Calculated properties

O vacancy with added NH near the interface of HfO2/SiO2 on Si(001), 0.1 Å into the amorphous SiO2 from interface 1, the upper (001) face of Si against SiO2; HSE (remark: one site in one model); total spin magnetization in charge state 0 0.00 Bohr magnetons
C vacancy with added 2 H near the interface of SiO2 on the polar faces of 4H-SiC, 3.8 Å into the 4H-SiC from interface 1, the Si face, (0001), of 4H-SiC against SiO2; HSE (remark: one site in one model); total spin magnetization in charge state +2 0.00 Bohr magnetons